Computed values

Task: estimate the DFT-PBEsol result for Pt<sub>2</sub>Ti<sub>4</sub>C<sub>2</sub>N [P-3m1].
Answer: G-modulus 115 GPa and E-modulus 299 GPa

Q: What does DFT-r2SCAN give for CaSnN2 [R-3m, #166]?
A: The G-modulus is 103 GPa and the E-modulus is 254 GPa.

Task: estimate the r2SCAN+U result for Ga<sub>3</sub>Ni<sub>8</sub>LiO<sub>16</sub> [Pm].
Answer: G-modulus 70 GPa and E-modulus 187 GPa

Task: estimate the r2SCAN+rVV10 result for ThPaC2 [R-3m].
Answer: G-modulus 82 GPa and E-modulus 210 GPa

Task: estimate the r2SCAN+rVV10 result for ZnNa<sub>2</sub>H<sub>2</sub>Te [Pmmn].
Answer: G-modulus 15 GPa and E-modulus 37 GPa

Q: What does DFT-r2SCAN give for Co<sub>2</sub>La<sub>4</sub>LiNaO<sub>12</sub> [R-3]?
A: The G-modulus is 42 GPa and the E-modulus is 115 GPa.

Q: What does DFT-r2SCAN give for Co<sub>6</sub>O<sub>12</sub>H<sub>5</sub> [P2<sub>1</sub>/m]?
A: The G-modulus is 108 GPa and the E-modulus is 267 GPa.

Task: estimate the DFT-r2SCAN result for parawollastonite (CaSiO<sub>3</sub>) [P2<sub>1</sub>/c].
Answer: G-modulus 51 GPa and E-modulus 131 GPa